DFT results

Sc5As4Te (P63/mmc)
functional: DFT (r2SCAN)
calculated band gap: 0.00 eV

CuC4H4O4·H2O (P-1)
functional: hybrid DFT (HSE06)
calculated band gap: 4.12 eV

CaSbS2Br (C2/m)
functional: hybrid DFT (HSE06)
calculated band gap: 2.28 eV

BeCdSi2P4 (I-4)
functional: hybrid DFT (HSE06)
calculated band gap: 2.06 eV